AMSET without the carriers' screening of phonons (r2SCAN's bands fitted to HSE06's, with spin-orbit coupling) run on Ag3AuIn2Ga2Te8 (P2) finished: mobility of holes at 900 K by AMSET = 29 cm²/(V s), peak power factor with holes at 900 K by AMSET = 16.1 μW/(cm K²), Seebeck coefficient with 10¹⁹ holes per cm³ at 900 K by AMSET = 396 μV/K, peak figure of merit with holes at 900 K for an assumed lattice = 0.94, mobility of holes at 900 K by AMSET along the second-best axis = 29 cm²/(V s), rate at which polar phonons scatter holes in the pure crystal at 900 K = 93.8 per ps
AMSET without the carriers' screening of phonons (r2SCAN's bands fitted to HSE06's, with spin-orbit coupling) run on tetragonal GaZnHgCuTe₄ (No. 82), temperature: 900, bands: hse06, carriers: holes, doping: 19 finished: mobility of holes at 900 K by AMSET = 32 cm²/(V s), mobility of holes at 900 K by AMSET along the second-best axis = 32 cm²/(V s), share of polar phonons in the pure crystal's scattering of holes at 900 K = 93 %, rate at which polar phonons scatter holes in the pure crystal at 900 K = 101.9 per ps, mobility with 10¹⁹ holes per cm³ at 900 K by AMSET = 29 cm²/(V s), conductivity with 10¹⁹ holes per cm³ at 900 K by AMSET = 46 S/cm
AMSET without the carriers' screening of phonons (r2SCAN's bands fitted to HSE06's, with spin-orbit coupling) run on triclinic MoLiO₂ (No. 2), temperature: 900, bands: hse06, carriers: holes, doping: 19 finished: mobility of holes at 900 K by AMSET = 1 cm²/(V s), mobility of holes at 900 K by AMSET along the second-best axis = 0.0 cm²/(V s), share of polar phonons in the pure crystal's scattering of holes at 900 K = 94 %, rate at which polar phonons scatter holes in the pure crystal at 900 K = 603.5 per ps, mobility with 10¹⁹ holes per cm³ at 900 K by AMSET = 1 cm²/(V s), conductivity with 10¹⁹ holes per cm³ at 900 K by AMSET = 1 S/cm
AMSET without the carriers' screening of phonons (r2SCAN's bands fitted to HSE06's, with spin-orbit coupling) run on cubic PtLaSb (No. 216), temperature: 900, bands: hse06, carriers: holes, doping: 19 finished: mobility of holes at 900 K by AMSET = 619 cm²/(V s), mobility of holes at 900 K by AMSET along the second-best axis = 619 cm²/(V s), share of polar phonons in the pure crystal's scattering of holes at 900 K = 84 %, rate at which polar phonons scatter holes in the pure crystal at 900 K = 8.4 per ps, mobility with 10¹⁹ holes per cm³ at 900 K by AMSET = 373 cm²/(V s), conductivity with 10¹⁹ holes per cm³ at 900 K by AMSET = 603 S/cm
AMSET without the carriers' screening of phonons (r2SCAN's bands fitted to HSE06's, with spin-orbit coupling) run on Y3AgCuAuTe6 (Cm) finished: mobility of holes at 900 K by AMSET = 15 cm²/(V s), peak power factor with holes at 900 K by AMSET = 7.0 μW/(cm K²), Seebeck coefficient with 10¹⁹ holes per cm³ at 900 K by AMSET = 335 μV/K, peak figure of merit with holes at 900 K for an assumed lattice = 0.43, mobility of holes at 900 K by AMSET along the second-best axis = 11 cm²/(V s), rate at which polar phonons scatter holes in the pure crystal at 900 K = 215.7 per ps
AMSET without the carriers' screening of phonons (r2SCAN's bands fitted to HSE06's, with spin-orbit coupling) run on SnSe2 (I-42d), temperature: 900, bands: hse06, carriers: holes, doping: 19 finished: mobility of holes at 900 K by AMSET = 1 cm²/(V s), mobility of holes at 900 K by AMSET along the second-best axis = 1 cm²/(V s), share of polar phonons in the pure crystal's scattering of holes at 900 K = 90 %, rate at which polar phonons scatter holes in the pure crystal at 900 K = 586.7 per ps, mobility with 10¹⁹ holes per cm³ at 900 K by AMSET = 1 cm²/(V s), conductivity with 10¹⁹ holes per cm³ at 900 K by AMSET = 2 S/cm
AMSET without the carriers' screening of phonons (r2SCAN's bands fitted to HSE06's, with spin-orbit coupling) run on Ga2GeS (I-42d), temperature: 900, bands: hse06, carriers: holes, doping: 19 finished: mobility of holes at 900 K by AMSET = 12 cm²/(V s), mobility of holes at 900 K by AMSET along the second-best axis = 12 cm²/(V s), share of polar phonons in the pure crystal's scattering of holes at 900 K = 88 %, rate at which polar phonons scatter holes in the pure crystal at 900 K = 129.9 per ps, mobility with 10¹⁹ holes per cm³ at 900 K by AMSET = 10 cm²/(V s), conductivity with 10¹⁹ holes per cm³ at 900 K by AMSET = 17 S/cm